Compound & Symmetry & System & Theory & Remark & Total energy with respect to the P4/mmm configuration with 100% unlike-atom pairs [meV per atom] \\
\hline
MgHfRh4Zn2 & I4mm & - & LDA & doubtful: it includes the strain energy of another functional's geometry & 0.722 \\
Zn$_{2}$Rh$_{4}$TiGe & P4/mmm, No. 123 & P4/mmm chemical order, 33% hetero-pairs & SevenNet-l3i5 (machine-learned potential) & - & -2.872 \\
Sr4CuAuAs2 & P4/mmm & P4/mmm order with 67% unlike pairs & PBEsol & - & 71.05 \\
Zn$_{2}$Rh$_{4}$TiMg & P4/mmm, No. 123 & P4/mmm chemical order, 67% hetero-pairs & PET-OMat-S (machine-learned potential) & - & 0.973 \\